First-principles data

formula & space group & functional & formation energy [eV/atom] \\
\hline
CrW2Se4S2 & Pc & r2SCAN+rVV10 & -0.63 \\
Na1 Nb1 Rb2 S4 & No. 2 & r2SCAN+rVV10 & -1.42 \\
Ca2 In1 Pt1 & No. 123 & r²SCAN & -0.74 \\
Co2 Sb1 Te2 & No. 194 & r2SCAN+rVV10 & -0.11 \\
CoNi15Al4 & P4/mmm & r²SCAN & -0.34 \\
Ge1 Ru2 Ti1 & No. 225 & r²SCAN & -0.76 \\
Cu2 F9 Ni1 Rb3 & No. 5 & r2SCAN+U & -2.47 \\
chi-phase Sc$_{5}$Re$_{24}$ & - & r²SCAN & -0.26 \\
Al1 Hf1 Nb1 & No. 74 & r²SCAN & -0.30 \\
Cu1 Sn1 Te2 & No. 10 & r2SCAN+rVV10 & -0.12 \\
Sn5(BF4)F9 & P21/c & r2SCAN+rVV10 & -2.60 \\
Co17 H3 Y2 & No. 166 & r²SCAN & -0.09 \\